Formula, Symmetry, Case, Method, Remark, Result
α-cristobalite SiO2(101) surface with 4.9 single silanols/nm², -, "etch step (*NH)2(*O)SiF + HF(g) + NH3(g) → (*NH)2SiF2 + *OH + NH3(g) (HF breaking the Si-O back bond, with NH3 as the proton's relay; NH in place of two of the site's O neighbours), 1.63 nm² slab model", rev-vdW-DF2//r2SCAN+rVV10, r2SCAN+rVV10 missed its lab check on barriers; a higher saddle may lie on the way; a proton is already shared or passed in the adsorbed state; the products lie above the transition state; the saddle covers only a later part of the step, activation barrier relative to the adsorbed reactants 1.28 eV
gallium monophosphide, F-43m, "recoiling P atom, single 11.9 eV recoil event, 4 Ga nearest neighbours, 144-atom supercell at 0 K, initial velocity ~3° from [111] and 68° from the vector to one of those neighbours, aimed to miss the Ga atom 4.0 Å ahead by 2.0 Å", r2SCAN molecular dynamics, -, PKA kinetic energy at t = 3.93 fs 11.36 eV; PKA kinetic energy at t = 5.27 fs 11.04 eV; PKA kinetic energy at t = 8 fs 10.32 eV; PKA kinetic energy at t = 12.29 fs 9.31 eV; PKA kinetic energy at t = 18.35 fs 8.03 eV; PKA kinetic energy at t = 26.82 fs 5.49 eV
bare α-Al2O3(1-102), -, "etch step (*F)2(*O)(*OH)2AlF → the surface without it + AlF3(g) (AlF3 leaving; once the site has reacted with 3 HF), 1.22 nm² cell", HSE06-D3(BJ)//r2SCAN+rVV10, not checked against measurements; other bonds change too, reaction energy for infinitely separated products 3.92 eV; energy required to desorb the volatile reaction product 3.57 eV
aluminium, Fm-3m, substitutional copper impurity, RPBE on r2SCAN geometries, not checked against measurements, solution energy of Cu relative to bulk Cu -0.22 eV
short-circuited TiN(111)/Pca2_1-Hf0.5Zr0.5O2(001)/TiN(111) heterostructure with each electrode terminated by its Ti plane, -, "8 cation planes thick, ordered alloy, rock-salt TiN strained to fit the film, abrupt single-domain model, polarization counted from cubic fluorite, polarized from bottom to top, with one O vacancy between cation planes 2 and 3 from the bottom, on a site that is fourfold in the bulk, one per 79 Å², neutral cell, planes counted from the interface that the polarization points away from", r2SCAN+rVV10, not checked against measurements; the film became distorted at an interface, electronic density of states D(EF) in cation layer 7 0.061 per eV per cation; electronic density of states D(EF) in cation layer 8 0.33 per eV per cation
W-doped Σ7 (321)[-111] symmetric tilt grain boundary of fcc Cu, -, "substituted for Cu, areal solute concentration 4.18 atoms/nm²", r2SCAN + Landauer transport, this method missed its lab check on pure metals' clean boundaries; may not be converged, impurity-induced excess boundary resistance (resistance × area) 0.777 fΩ m²; area-specific resistance 0.933 fΩ m²; R̄ 51.7 %; areal Landauer conductance 0.5536 ×10¹⁵ S/m²
gas-phase ion-pair formation e⁻ + YEt2(OH) → YEt(OH)⁺ (rearranged) + C2H5⁻ + e⁻, -, -, CCSD(T)//ωB97X-D3(BJ), not checked against measurements, 0 K thermochemical threshold energy 8.32 eV
reaction Ru(acac)2(CO)2* → Ru(acac)2(CO)* + CO* on Ru(10-15) precovered with 5.9 CO per nm², -, "1.69 nm² cell, acac: acetylacetonate", RPBE//rev-vdW-DF2, any barrier to entering the layer is left out, "Ea,app (from the gas-phase reactant) 2.13 eV"
rock-salt MgO supercell with 1 of its 16 Mg atoms replaced by Zn, -, "Im3̄m symmetry, stress-free, pseudocubic axes sorted a ≤ b ≤ c", LDA, not checked against measurements, lattice parameter a 4.165 Å; cell length b 4.165 Å; cell parameter along the c axis 4.165 Å; cell volume per formula unit 18.06 Å^3
low-density a-InGaZnO4 model with ρ = 5.53 g·cm⁻³, -, "Ga atom (bonded to 4 O; 2.91 Å from the defect) at an O vacancy with one H 2.7 Å away (charge -1; as H on metal; the missing O was bonded to 1 Ga and 2 Zn; the metals nearest to the vacant site are Ga at 1.4 Å, Zn at 1.8 Å, Ga at 2.9 Å, Zn at 3.4 Å and Ga at 3.7 Å)", r²SCAN, "such values missed their lab check; a learned potential made the glass; metals trap two of the electrons, and in HSE06 such forms are almost never as stable as charge +1", gallium-71 quadrupolar coupling C_Q -8.7 MHz; EFG tensor asymmetry 0.73
"indium zinc oxide (amorphous, 1 In per 5 Zn)", -, "O atom (bonded to 1 In and 3 Zn; 3.13 Å from the defect) at an O vacancy with one H 2.2 Å away (charge -1; as H on metal; the missing O was bonded to 4 Zn; the metals nearest to the vacant site are Zn at 1.6 Å, Zn at 1.6 Å, Zn at 1.9 Å, Zn at 2.3 Å and Zn at 3.4 Å)", r²SCAN, "such values missed their lab check; a learned potential made the glass; it may ionize in a larger cell; metals trap two of the electrons, and in HSE06 such forms are almost never as stable as charge +1", ¹⁷O quadrupolar coupling constant C_Q -2.29 MHz; EFG tensor asymmetry 0.66
"3C-SiC(001)-2x1, H-covered except at the site", -, "reaction H2(g) + Cl* → H* + HCl(g) (exchange with a surface group; the two bonds swap partners) at a surface Si atom, adjacent Si-H group, surface supercell of 1.52 nm²", transition-state theory on r2SCAN+rVV10, not checked against measurements, "log10 of the number of barrier crossings per second per free site from the gas at 1 Torr, 1100 °C -3.6; log10 of the number of barrier crossings per second per free site from the gas at 1 Torr, 1350 °C -2.4; log10 of the number of barrier crossings per second per free site from the gas at 1 Torr, 1600 °C -1.4"
H interstitial defect near the HfO2–GaN(0001) interface, -, "GaN side of interface 2, 2.4 Å in, N face (000-1) against HfO2, bonds to 1 N when q = +1, to 3 Ga when q = -1", HSE06, one site in one model; this method missed its lab check, "isotropic H-1 hyperfine coupling constant of the atom with the largest spin density, charge state 0 1096.8 MHz"
a P vacancy near the interface of HfO2 on In-terminated InP(001), -, "8.0 Å into the InP from interface 1, the upper cation-terminated (001) face of InP against HfO2, at a site bonded to 4 In, Fermi level at the VBM of InP, against black P", r²SCAN, one site in one model; not checked against measurements, E^f (q = 0) 2.86 eV; E^f (q = -1) 3.54 eV
amorphous HfO2 with 6.7 OH per nm², -, "C atom (in C12H29N3Ta; bonded to 3 H and C; one of 7 alike) of the adsorbed product of the step O-H* + Ta(NtBu)(NEt2)3 → O-Ta(NtBu)(NEt2)2* + HNEt2, coverage 0.84 per nm²", r2SCAN ΔSCF on r2SCAN+rVV10 geometries, "not checked against measurements; one small patch, and a learned potential made the glass; the product may have lower forms", "core-level C 1s binding-energy shift (relative to C bonded to 3 H and C in gaseous Ta(NtBu)(NEt2)3, C-C 1.53 Å) -0.66 eV; initial-state part of the C 1s shift (relative to C bonded to 3 H and C in gaseous Ta(NtBu)(NEt2)3, C-C 1.53 Å) 0.08 eV; final-state (screening) part of the C 1s shift (relative to C bonded to 3 H and C in gaseous Ta(NtBu)(NEt2)3, C-C 1.53 Å) -0.74 eV"
AlIr, Pm-3m, "free-standing 5.08 nm thick (110) film, thickness of 24 atomic planes", r²SCAN, -, "optimized spacing between layers 1 and 2, counted from the top surface 2.144 Å; optimized spacing between layers 2 and 3, counted from the top surface 2.113 Å; optimized spacing between layers 3 and 4, counted from the top surface 2.115 Å"
"gallium zinc oxide (amorphous, 1 Ga per 5 Zn)", -, "O atom (neighbours Ga at 1.83 Å (which has 4 O), Zn at 2.00 Å (4 O), Zn at 2.01 Å (4 O), Zn at 2.30 Å (5 O)), defect-free, melt-quenched sample 1, broadened by 1 eV, energy scale aligned to the experimental peak of ZnO", r2SCAN with a full core hole, such values missed their lab check; a learned potential made the glass, "onset energy of the oxygen K-edge NEXAFS spectrum at the 0.25 Mb level 532.20 eV; O K-edge XAS intensity-weighted average energy (IWAE, 528–548 eV) 538.37 eV; O K-edge NEXAFS peak position (1st of 2) 535.1 eV; position of the 2nd of 2 oxygen K-edge absorption peaks 539.5 eV"
β-trisilicon tetranitride, -, "complex of hafnium at the silicon position and phosphorus at the silicon position, charge 0, spin 1/2, about C1 symmetry, nucleus: Hf with 5 N at 1.99 to 2.71 Å, part of the defect and with the most spin", HSE06, "hardly checked against measurements for such a metal; this charge is never the stable one; the orbital term is left out, and may be large; the isotropic part lacks core polarization", ¹⁷⁷Hf principal hyperfine coupling constant (smallest in magnitude) 34.2 MHz; ¹⁷⁷Hf principal hyperfine coupling constant (middle by magnitude) 38.6 MHz; ¹⁷⁷Hf HFC principal value Aii (greatest in magnitude) 85.4 MHz
"niobium-doped GeO2 in the rutile (P42/mnm) structure (Nb on 4.17% of Ge sites, 1.5×10²¹ Nb atoms per cm³)", -, "periodic charge-neutral doping, pristine r2SCAN lattice constants, SOC not included", TASK on r2SCAN geometries, not checked against measurements; one dopant per cell can't show mixed charge states, number of free carriers per dopant atom in the host bands 0.00
zincblende ZnO with 2.08% Si and 2.08% charge-compensating vacancies on the cation sublattice, -, "0 GPa, Zn46SiO48 quasirandom supercell, single configuration", r²SCAN, not checked against measurements, lattice parameter a 4.547 Å
a shorted capacitor of polar (Pca21) Hf0.5Zr0.5O2 (001) between W(110) electrodes, -, "8 cation planes thick, ordered alloy, bcc W strained to fit the film, abrupt single-domain model, polarization counted from cubic fluorite, with 1/2 O removed and 1/2 F added for each outermost cation at its top interface, polarized toward the top interface", LDA on r2SCAN+rVV10 geometries, the same calculation in HSE06 missed its lab check, n-type Schottky barrier with polarisation pointing towards the interface 1.55 eV
uncoated AlN(10-10) substrate, -, "ordered monolayer of the amine C10H6F17N (R-NH2 → RNH2*, R = 1H,1H,2H,2H-perfluorodecyl), 2-molecule cell, 2.59 molecules/nm²", optB88-vdW on rev-vdW-DF2 geometries, "this kind of calculation missed its lab check; such changes were mostly too negative; protons moved, so the layer isn't quite the equation's product", "work function change upon coating (vacuum level shift, no band bending) -0.56 eV"
"gallium zinc oxide (amorphous, 1 Ga per 2 Zn)", -, "Zn atom (bonded to 4 O; 3.34 Å from the defect) at an O vacancy (charge 0; the missing O was bonded to 1 Ga and 2 Zn; nearest metals Zn at 1.6 Å, Zn at 1.6 Å, Ga at 1.6 Å, Zn at 3.3 Å and Zn at 3.4 Å)", r²SCAN, such values missed their lab check; a learned potential made the glass, ⁶⁷Zn quadrupolar coupling constant C_Q 15.3 MHz; EFG tensor asymmetry 0.68
Ge(001)-(2×1)-H surface, -, "neutral Se atom on Ge's site, lateral cell area of 1.28 nm²", r2SCAN+rVV10, -, "bond length averaged over all bonds from a second-atomic-layer Se atom to the host lattice 2.61 Å; average Se–host bond length, third atomic layer, between dimer rows 2.63 Å; d̄(Se–host), fourth layer, inter-row site 2.63 Å; mean Se–host bond length at a layer-4 site under a dimer row 2.58 Å; average Se–host bond length for Se in the sixth atomic layer 2.61 Å; mean Se–host bond length at a layer-9 site 2.61 Å"